SiF3-Ge(SiH3)3 cluster model of SiGe at the second transition state of Si–Ge cleavage by F⁻(aq), 3 further explicit waters, etchant at 1 mol/L, associative path; at this point: Si-O forms by ωB97M-V/SMD//B3LYP-D4 -> Si-Ge Wiberg bond order (bond to the leaving group) 0.82, intrinsic atomic orbital charge on the central Si 1.75 e, intrinsic atomic orbital charge on the leaving Ge -0.37 e, Si-O Wiberg bond order (forming bond) 0.09
first intermediate of Si–Ge bond scission in Si(GeH3)(OH)2-GeH3 (SiGe cluster model) by H3PO4 in water, 3 further explicit waters, etchant at 1 mol/L, associative path; at this point: adduct by ωB97M-V/SMD//B3LYP-D4 -> Si-Ge Wiberg bond order (bond to the leaving group) 0.76, intrinsic atomic orbital charge on the leaving Ge -0.01 e